Computed values

At the AM05 level, a Pt-for-Ag substitution (site 3 of 4) in triclinic ordered AgTe0.5S0.5 (P1, no. 1) (substituted fraction x = 1/16) (remark: doubtful: it includes the strain energy of another functional's geometry) shows a substitution energy of -0.01 eV.
At the DFT-r2SCAN level, the (100) face of tetragonal SrCrNiP2 (I-4m2, no. 119) (3.8 Å thick layer) (remark: doubtful) shows a work function of 4.33 eV.
According to DFT-r2SCAN, the (100) surface of CoPt4Cu5 (P-1) (8.5 Å film) has a magnetic moment of 0.30 μB per atom.
According to OFR2, monoclinic HfZrN (P2/m, no. 10) has a density of states within about 0.4 eV of the Fermi level of 0.676 states/eV per atom and an energy of mixing from Hf2N and Zr2N in the P-3m1 structure of -0.921 meV/atom.
According to DFT-HSE06, the (10-10) face of rhombohedral Sc2Pd4ZnIn (R-3m, no. 166) (6.5 Å thick layer) has a density of states within about 0.2 eV of the Fermi level of 0.406 states/eV per atom.
According to r²SCAN+SOC, a Sc-for-Pd substitution (site 1 of 2) in α-NbPd3 (substituted fraction x = 1/27) (remark: doubtful: it includes the strain energy of another functional's geometry) has a substitution energy of 0.30 eV.
According to DFT-r2SCAN, a neutral Si-on-Mn antisite in YMnVSi2 (I-4m2) (25-atom cell, from the pure elements) (remark: doubtful) has a formation energy of 0.74 eV.
According to rMS-RPBEl, a Cu-for-Mn substitution in trigonal Mn2Rh3Sb (P-3m1, no. 164) (substituted fraction x = 1/12) has a density of states within about 0.4 eV of the Fermi level of 0.417 states/eV per atom, a spin polarisation near the Fermi level of 20.24 %, a net spin moment of the cell of 53.4 μB and a largest spin moment on one atom of 3.925 μB.
According to DFT (LDA), a neutral O vacancy (next to 1 In, 1 Mo and 1 Sb) in MoIn2SbO8 (Cmmm) (24-atom cell, from the pure elements) (remark: not the ground state; doubtful: it includes the strain energy of another functional's geometry) has a formation energy of 3.33 eV.
At the r²SCAN+rVV10 level, a Ga-for-Si substitution in X1-Lu2SiO5 (substituted fraction x = 1/4) shows a net spin moment of the cell of 1 μB and a largest spin moment on one atom of 0.498 μB.
According to HISS, the (001) face of tetragonal LaAu4 (I4/mmm, no. 139) (7.2 Å thick layer) has a calculated band gap of 0.00 eV.
At the DFT-PBEsol level, the (110) face of tetragonal MgIn2Ga (I-4m2, no. 119) (8.8 Å thick layer) shows a calculated band gap of 0.00 eV.
According to DFT (LDA), rhombohedral RhCoPt2 (R-3m, no. 166) (remark: doubtful: it includes the strain energy of another functional's geometry) has a formation energy of 0.02 eV per atom.
According to DFT (LDA), a Bi-for-W substitution (next to 6 Se) in trigonal W3MoSe3Te5 (P3m1, no. 156) (substituted fraction x = 1/9) (remark: doubtful: it includes the strain energy of another functional's geometry) has a substitution energy of 3.15 eV.
According to rev-vdW-DF2, the (10-10) face of trigonal CuPd6AuSn4 (P-3m1, no. 164) (7.8 Å thick layer) (remark: doubtful: it includes the strain energy of another functional's geometry) has a surface energy of 0.99 J/m².
At the HSEsol level, a (10-11)-oriented film of Au3SnBi3 (approximately 14 Å thick, indexed in the unit cell of the ordered structure) shows a density of states within about 0.2 eV of the Fermi level of 0.344 states/eV per atom.